{"formula": "Li₅SbO₅", "sg": "C2/m", "xc": "r2SCAN", "EFG Vzz (Sb) [×10²¹ V/m²]": 16.3, "asymmetry parameter of the electric field gradient at Sb": 0.10, "modulus of the antimony nuclear quadrupole coupling e²Qq/h [MHz]": 214, "highest NQR transition frequency for Sb [MHz]": 64.0}
{"formula": "La₂Ni₃IrGe₄", "sg": "P4̄m2", "xc": "r2SCAN", "elastic stiffness constant C11 [GPa]": 215, "elastic stiffness constant C12 [GPa]": 64.7, "elastic stiffness constant C13 [GPa]": 101, "elastic stiffness constant C33 [GPa]": 192, "elastic stiffness constant C44 [GPa]": 81.5, "elastic stiffness constant C66 [GPa]": 41.2}